We ran ωB97X-D3(BJ) on gaseous LaCl2(OiPr)⁻ (doublet, anion of: dichloro(isopropoxo)lanthanum) and found that its zero-point energy is 2.694 eV.